[PBE] PdCo3GeSi3 (R3), +2% biaxial strain in the (0001) plane: calculated band gap = 0.0 eV
[AM05] B2 FeCo (Pm-3m): calculated band gap = 0.0 eV; vs experiment: FeCo (phase not stated): band gap = 0 eV (metallic, no gap)
[HSE06] tungsten sulfide (WS2), sheet, in-plane strain: -1%, biaxial: calculated band gap = 2.5 eV
[r2SCAN] MnFeCo4Ni2 intermetallic (P3m1), +2% equibiaxial strain in (0001), other strain components zero: calculated band gap = 0.0 eV
[LAK] TiPtS4 (P2/m), on the lattice of CrPtS4: calculated band gap = 0.0 eV
[r2SCAN+D3(BJ)] PbSiAs2 (R3m): calculated band gap = 0.0 eV
[HSE06@PBE] cubic GaN: calculated band gap = 2.7 eV; vs experiment: band gap = 3.3 eV (zincblende, 0 K, direct)
[PBE] SrTaSbO6 (F-43m): calculated band gap = 2.8 eV
[GW (G0W0 from PBE)] strontium zirconium hafnium oxide (Sr2ZrHfO6) (Fm-3m): calculated band gap = 5.1 eV
[LDA] W2SSe3 (P3m1): calculated band gap = 0.8 eV
[LDA] V2SSe2 (P-3m1), pressurized to 2 GPa: calculated band gap = 0.0 eV
[HSE06@PBE] GeSi2O6 (C2): calculated band gap = 6.7 eV
[HSEsol] Al8Te2Se3S3 (P3m1): calculated band gap = 1.1 eV
[WC] ordered W0.875Mo0.125 (C2/m): calculated band gap = 0.0 eV
[PBEsol+SOC] CuPt-ordered GaP0.5As0.5, ε_[0001] = +2.4%, uniaxial: calculated band gap = 0.4 eV; vs experiment: unstrained GaP0.5As0.5 (alloy, F-43m): band gap = 2.05 eV
[GW (G0W0 from PBE)] cadmium aluminum hafnium oxide (CdAl2HfO6) (P-3m1), +3% (0001) biaxial strain: calculated band gap = 3.3 eV